Formula; Symmetry; Method; Volume [Å³ per atom]
Zn3Ga7; C2/m; r2SCAN; 16.7
BaZr4Se8; R-3m; r²SCAN+rVV10; 29.6
LaNiGa3; I4mm; r2SCAN; 18.7
Cs2TlAlH6; Fm-3m; r2SCAN; 17.2
Ni4IrPd; P4/mmm; r2SCAN; 12.1
Fr2Pb2S3; I2_13; r²SCAN+rVV10; 42.8
WAs2O8; C2/m; r²SCAN+rVV10; 13.1
Li3SrFeN3; R-3; r2SCAN; 11.6
Y2Rh5SiB2; P4/mbm; r2SCAN; 13.9
Tl2HBr3; C2/c; r²SCAN+rVV10; 29.0
Ca3Pd2Zn2As4; P-3m1; r2SCAN; 21.2
SrAu2Ga5; Immm; r2SCAN; 19.9
ZnCrSnS4; Imma; r2SCAN; 20.0
LaPd2; P6/mmm; r2SCAN; 22.6
SrAu9Zn3; C2/m; r2SCAN; 18.2
Ba3Ag3Al8; Immm; r2SCAN; 24.7